Simulation summary

Formula & Space group & Case & Functional & Remark & Result \\
\hline
Ta$_2$C & P$\bar{3}$m1 & iridium diffusion via vacancies, on Ta's site, paired with a vacancy of Ta & DFT-r2SCAN & - & Bader charge of Ir (in the lowest state) -1.07 e; magnetic moment of Ir (in the lowest state) 0 μB; relaxation volume (in the lowest state) -8.3 Å³; shortest Ir-C distance (in the lowest state) 2.14 Å \\
an extra Ir atom in amorphous WO3 & - & charge +2, mean over cells' lowest sites & DFT-r2SCAN & a learned potential made the glass; charge or spin leaves the guest in some cells & Bader charge of Ir 1.50 e; net spin moment 1 μB \\